Within vdW-DF-cx, Ca2AuCu [Fm-3m, cubic] is found to have a density of states within about 0.2 eV of the Fermi energy of 0.708 states/eV per atom, a ⟨vF⟩ of 6.159 10⁵ m/s, an arithmetic mean of the Voigt and Reuss shear moduli of 27.61 GPa, a polycrystalline Young's modulus (Hill) of 71.30 GPa, an elastic stiffness constant C11 of 80.41 GPa and an elastic stiffness constant C12 of 45.26 GPa.
TaAlPt3 [Cmcm, orthorhombic] (on the lattice of TaAlRu3) was studied in r2SCAN+SOC, where its density of states within about 0.2 eV of the Fermi energy equals 0.414 states/eV per atom.